First-principles data

hybrid DFT (HSE06) gives Ba4PI2Br in P2/m, #10 a calculated E_gap with SO coupling of 0.00 eV.

r2SCAN+rVV10 predicts that Cs2UNpS4 in P2/m has a calculated E_gap with SO coupling of 0.00 eV.